{"formula": "Cd₂In₂Te₅", "sg": "#5", "xc": "r2SCAN+rVV10", "volume per atom [Å^3/atom]": 35.0}
{"formula": "K4V2O7", "sg": "P212121", "xc": "r²SCAN", "bulk modulus K [GPa]": 30}
{"formula": "Zr₃Sb", "sg": "#86", "case": "(101)-oriented surface", "xc": "r²SCAN", "surface energy γ [J/m²]": 1.51}
{"formula": "MnRh₂Ir₂Ga₃", "sg": "#216", "xc": "r²SCAN", "ΔEf [eV atom⁻¹]": -0.62}
{"formula": "Pt₄Si", "sg": "#65", "xc": "r²SCAN", "ρ [g/cm³]": 17.39, "formation energy with respect to competing phases [meV/atom]": 13, "cohesive energy [eV atom⁻¹]": 5.93, "Fermi-level density of states [per eV per atom]": 0.45}
{"formula": "CsRb₂Cu₃(AsO₄)₂", "sg": "#166", "xc": "r²SCAN", "ΔEf [eV atom⁻¹]": -1.40}
{"formula": "ordered Cu₃Ta₀.₂Nb₀.₈S₄", "sg": "#81", "case": "(100)-oriented surface", "xc": "r²SCAN", "surface energy γ [J/m²]": 0.84}
{"formula": "Ni(BF4)F2", "sg": "C2/m", "xc": "HSE06", "calculated energy gap [eV]": 0.97}